Computed values

full-Heusler MnCo2Al was studied in HISS (remark: doubtful), where its V/N equals 13.8 Å^3/atom.
the Co-Ag-Ru compound Co3Ag2Ru3 [P3m1] was studied in DFT-PBEsol (remark: not the ground state), where its V/N equals 13.1 Å^3/atom.
HfTi2GeO8 [Immm] was studied in PET-MAD-S 1.6+D3(BJ) (machine-learned potential), where its V/N equals 10.6 Å^3/atom.
Within DFT-r2SCAN, the gold indium tin antimonide AuIn2Sn2Sb [R-3m] is found to have a V/N of 25.7 Å^3/atom.